{"compound": "hydroxylated α-Al2O3(0001), with 5.1 terminal OH and 5.1 bridging OH per nm²", "system": "surface O atom (bonded to Al, and to Si of the adsorbate; level with the adsorbate-free surface's top heavy atom) beside the adsorbed product of the step O-H* + SiH3(NiPr2) → O-SiH3* + HNiPr2, coverage 0.73 per nm²", "method": "r2SCAN+rVV10", "remark": "the product may have lower forms", "bond length O-Al [Å]": 1.70, "bond length O-Si (to the adsorbate) [Å]": 1.62}